First-principles data

At the r²SCAN level, a (0001) slab of LiCu3 (space group #194) (remark: on the second side of (0001), C next to Cu, O to Cu and Li) shows a barrier to splitting gaseous CO2 in r2SCAN of 0.28 eV, a transition-state energy for splitting CO2 in r2SCAN of 0.28 eV and an energy of CO2's fragments side by side in r2SCAN of 0.19 eV.